Calculated properties

With DFT-r2SCAN, we obtain for magnesium metasilicate post-perovskite in #63 a 1D RMS atomic displacement (O, 0 K) of 4.7 pm, a 1D RMS atomic displacement (O, 300 K) of 5.8 pm, a 1D RMS atomic displacement (Mg, 0 K) of 5.3 pm, a 1D RMS atomic displacement (Mg, 300 K) of 8.0 pm, a 1D RMS atomic displacement (Si, 0 K) of 3.8 pm and a 1D RMS atomic displacement (Si, 300 K) of 5.1 pm.

Calculations on WRu3 in P-6m2 with DFT-r2SCAN yield a mean onsite force constant of the tungsten atoms of 226 N/m and a mean onsite force constant of the ruthenium atoms of 200 N/m.